Computed values

Ba2CuHgS4 in P4/mmm, P substituting for S (5-fold site), 1 in 16; MACE-MPA-0 (machine-learned potential); energy of substitution 1.94 eV
ordered Hf₀.₅Zr₀.₅O₂ in P2₁, Y_Zr defect, 1 in every 4 substituted; PET-OMat-S (machine-learned potential); energy of substitution 2.16 eV
Fe₂CoNi₃B₆ in Amm2, Pd_Ni defect (site 2 of 2), 1 in every 6 substituted; PW91 (remark: doubtful: it includes the strain energy of another functional's geometry); energy of substitution 1.21 eV
SnZnS₂ in R3̄m, As_S defect (next to 3 Zn), 1 in every 16 substituted; rev-vdW-DF2; energy of substitution 1.46 eV
NbMoB₄ in P6/mmm, Hf_Nb defect, 1 in every 4 substituted; rev-vdW-DF2 (remark: doubtful: it includes the strain energy of another functional's geometry); energy of substitution -0.91 eV
InAl2P2As in P3m1, Si substituting for As, 1 in 9; DFT-PBEsol; energy of substitution 1.96 eV
GaSb-I, Ge_Sb defect, 1 in every 16 substituted; PBE+D3(BJ) (remark: doubtful: it includes the strain energy of another functional's geometry); energy of substitution 0.32 eV
cubic SrTiO₃ in Pm3̄m, Y_Sr defect, 1 in every 8 substituted; DFT-PBEsol (remark: doubtful); energy of substitution -0.20 eV